Simulation summary

compound & space group & case & method & remark & result \\
\hline
N$_2$H$_4$(ads) → NH$_2$NH(ads) + H(ads) on Me-amd-precovered (2.4 nm⁻²) Ru(10$\bar{1}$5) & - & 1.69 nm² cell, Me-amd: N,N'-dimethylacetamidinate & RPBE//rev-vdW-DF2 & not checked against measurements & reaction energy relative to isolated adsorbed species, without coadsorbate interactions 0.29 eV \\
tetragonal zirconium orthosilicate & I4$_1$/amd & La–vacancy complex (La$_\text{Zr}$–V$_\text{O}$), charge +2, spin 1/2, about C1 symmetry, nucleus: O with 1 Si at 1.65 Å and 2 Zr at 2.12 to 2.88 Å, with the most spin & DD-PBE0 on HSE06 geometries & the defect's images may have set the spin's place & ¹⁷O isotropic hyperfine coupling constant -55.3 MHz; electron–nuclear dipolar coupling constant T for ¹⁷O (A∥ = A$_{iso}$ + 2T) -95.3 MHz; quadrupolar coupling constant χ of oxygen-17 -9.89 MHz; net spin within the atom's Voronoi cell 0.587 electrons \\